Computed values

Q: What does PBE with spin-orbit coupling, by independent particles and with the shift to HSE06's gap, where absorption reaches 1 per μm give for KSbZn [P-6m2] (gap: HSE06, wavelength: 589, thickness: 500) (remark: by direct transitions alone, 0.19 eV above the indirect gap)?
A: The photon energy at which the absorption coefficient reaches 1 μm⁻¹ with spin-orbit coupling is 1.24 eV.